CoCl₂(101̄4) with an extra CoCl₂ formula unit, reaction Co* + en(g) → Co(en)* (en = ethylenediamine) at the added Co atom (originally bonded to 4 Cl), 1.49 nm² cell; rev-vdW-DF2//r2SCAN+rVV10 (remark: not checked against measurements; its electronic state is in doubt); ligand-uptake reaction energy -2.17 eV
clean monoclinic HfO₂(1̄11) surface, recoil ejection of Hf from the surface, kick 50° from the outward normal at a random open azimuth to the Hf atom, which has 6 Hf-O bonds to the surface and lies 0.91 Å below the highest atom, 1.31 nm² cell at 0 K, one trajectory after a recoil of 37.87 eV, the departing fragment being the kicked atoms with any ligands that hung on them, less any that have broken away; r2SCAN molecular dynamics; sphere-projected magnetic moment of the leaving fragment at 12.81 fs 0.00 Bohr magnetons; sphere-projected magnetic moment of the leaving fragment at 25.45 fs 0.00 Bohr magnetons; sphere-projected magnetic moment of the leaving fragment at 39.56 fs 0.34 Bohr magnetons; sphere-projected magnetic moment of the leaving fragment at 55.5 fs 0.39 Bohr magnetons; sphere-projected magnetic moment of the leaving fragment at 73.73 fs 0.37 Bohr magnetons; sphere-projected magnetic moment of the leaving fragment at 91.53 fs 0.41 Bohr magnetons
reaction Ru(chd)(CO)3* → Ru(chd)(CO)2* + CO* on Ru(10-15) precovered with 11.8 H per nm², 1.69 nm² cell, chd: 1,3-cyclohexadiene; r2SCAN+rVV10//rev-vdW-DF2 (remark: the same calculation in rev-vdW-DF2 missed its lab check on clean surfaces' barriers; no saddle, as the path falls straight to the products; the top lies below the separated reactants or products); barrier along the proposed path, relative to the gas-phase reactant -3.08 eV
cubic La₂O₃ in Ia3̄, cubic, Pd interstitial (Pdᵢ); DFT-HSE06 (remark: a lower state may be missing; a charge may not be stable; this method missed its lab check on levels); zero-phonon line energy E_ZPL for capture of an electron by the defect with charge +1 2.85 eV; Franck–Condon relaxation energy on electron trapping by the +1 charge state 1.89 eV; photoluminescence peak energy for radiative recombination of a conduction-band electron with the defect in charge state +1 0.96 eV; emission FWHM at 300 K for electron capture in charge state +1 0.80 eV